Computed values

At the r2SCAN+rVV10 level, Ta2S5 [P21/m] shows a density of 6.20 g/cm³, an energy above competing phases of 14 meV/atom and a cohesive energy of 5.64 eV/atom.
According to r2SCAN+U, PtAu2CrO6 [Cmcm] has a density of 7.62 g/cm³, an energy above competing phases of 136 meV/atom and a states at Fermi level of 0.14 per eV per atom.